When Mn1 O1 Zr3 in Pm-3m, No. 221 is calculated with PET-OMat-S (machine-learned potential) (remark: without LO-TO splitting), the top optical phonon is 484 cm-1.
When Hf2 Pd1 Si2 in Immm, No. 71 is calculated with r²SCAN (remark: without LO-TO splitting), the top optical phonon is 461 cm-1.